First-principles data

Crystal; Case; Functional; Remark; Result
surface of dried amorphous SiO2, with exposed Si atoms under strain and 1.4 free OH per square nanometre; N atom (bonded to 2 H and N, and to Si of the surface) of intact adsorbed N2H4, coverage 0.69 per nm²; HSE06 ΔSCF on r2SCAN+rVV10 geometries; "its lab check passed, but had no case like this; one small patch, and a learned potential made the glass; the surface is metastable, as it has a lower form"; N 1s core-electron binding energy (CEBE) from the adsorbate-free substrate's vacuum level on a scale anchored to one measured line 408.53 eV
β-Si3N4(0001) with 6.0 OH and 6.0 NH per nm²; "surface N atom (bonded to 2 Si, and to F of the adsorbate; accepting an H bond from O; 1.4 Å below the adsorbate-free surface's top heavy atom) beside reacted F2 (split into HF (with H from the slab, with no bond to the surface) and F (on N)), coverage 0.67 per nm²"; PBEsol ΔSCF on r2SCAN+rVV10 geometries; "its lab check passed, but had no case like this; the surface is metastable, as it has a lower form; other products may be lower; less sure, as electrons probably drifted into a level that the hole pulls down"; "N 1s core-electron binding energy (CEBE) from the adsorbate-free substrate's vacuum level on a scale anchored to one measured line 405.28 eV; nitrogen 1s core-electron binding energy shift (ΔCEBE) from the same level in the substrate 2.37 eV"